First-principles data

alpha-cristobalite SiO2 (101) surface, single silanol coverage 4.9 /nm², reaction O-HfCl3* + N2H4 → O-HfCl2(NHNH2)* + HCl (co-reactant's ligand exchange; following O-H* + HfCl4 → O-HfCl3* + HCl; the grafted Hf is bonded to one O and one OH of the surface), surface supercell of 1.63 nm²; rev-vdW-DF2//r²SCAN+rVV10 (remark: r2SCAN+rVV10 missed its lab check on barriers; the saddle may be that of another motion); ΔE‡ (from the adsorbed state) 1.46 eV; ΔE_TS with reactants at infinite separation as reference 0.12 eV; ΔE‡_rev (adsorbed products) 0.01 eV; ΔE‡_overall, largest rise from any state to a subsequent one, desorption step included 1.76 eV